Calculated properties

When the (11-20) hexagonal LiFeN surface (space group P6<sub>3</sub>mc) (8.8 Å thick film) is calculated with DFT-PBEsol (remark: doubtful), the surface energy per unit area is 1.67 J m⁻². We ran SevenNet-0 (machine-learned potential) on the (100) surface of AgCuIn4 (space group I422) (6.8 Å film) and found that its surface energy per unit area is 0.39 J m⁻². When the (11-20) WC-type NbN surface (space group P-6m2) (5.9 Å thick film) is calculated with DFT (LDA) (remark: doubtful: it includes the strain energy of another functional's geometry), the surface energy per unit area is 3.27 J m⁻². When the (110) orthorhombic Ta<sub>2</sub>CuAl surface (space group Pmmm) (9.3 Å thick film) is calculated with DFT (LDA) (remark: doubtful: it includes the strain energy of another functional's geometry), the surface energy per unit area is 2.38 J m⁻².